DFT results

InGaAlAs3 (P3m1) (-4.5% biaxial strain in the (0001) plane) was studied in AM05, where its calculated band gap Eg equals 0.00 eV.
An isolated sheet of Hf2SSe3 (isotropic in-plane strain of +3%) was studied in PBE, where its calculated smallest direct gap equals 1.073 eV.
YAl5N6 (P-3m1) was studied in r²SCAN, where its volume equals 9.2 A^3/atom.
Within PET-OMat-S (machine-learned potential), IrNiGeSi (Pm) is found to have a B0 of 165 GPa.
Within SevenNet-l3i5 (machine-learned potential), Si3C5 (P-43m) ((001) plane strained biaxially by -1.5%) is found to have a lowest Γ-point phonon frequency excluding acoustic modes (imaginary reported as negative) of 363.4 cm⁻¹.
Li2CaGeO4 (I-42m) (-1.5% biaxial strain in the (001) plane) was studied in r²SCAN+rVV10, where its harmonic mean of the directional hole effective masses equals 2.721 m₀, its strain energy per atom equals 3.073 meV/atom and its ⟨σ∥⟩ (tension positive) equals -3.035 GPa.
Within SevenNet-l3i5 (machine-learned potential), ThCdSe3 (Cmcm) is found to have a formation energy from the elements of -1.24 eV per atom.
Within PBE, an isolated sheet of SnHgSeTe (isotropic in-plane strain of +2.25%) (remark: doubtful) is found to have an electron affinity χ of 4.59 eV.
Within HSE06@PBE, an isolated sheet of Sn2SeS3 is found to have a calculated smallest direct gap of 1.964 eV.
Within PBE+D3(BJ), InB3N2As2 (Imm2) is found to have a calculated band gap Eg of 0.66 eV.
Fe2Co3Ag3 (P4mm) (uniaxial strain ∥ [100]: +2.4%, transverse dimensions constant) was studied in PBE, where its net magnetization equals 1.35 Bohr magnetons per atom.
As measured, ScN (Fm-3m) has a Debye temperature of 721 K. Within SevenNet-0 (machine-learned potential), B1 scandium(III) nitride is found to have a polycrystalline longitudinal sound velocity of 8.560 km s⁻¹, a polycrystalline shear wave velocity of 4.848 km s⁻¹ and a θD from the mean sound velocity of 711.5 K.
BaSrHf2O6 (Amm2) (+2% biaxial strain in the (001) plane) was studied in WC, where its calculated smallest direct gap equals 3.563 eV.
Within PBEsol, Sr2PbTiO6 (P4mm) is found to have a calculated band gap Eg of 0.89 eV.
Li2PdAu (Fm-3m) was studied in r²SCAN, where its volume equals 13.8 A^3/atom.
Within PBE, Cd2SnGeO6 (R3) is found to have a me* of 0.14 m₀.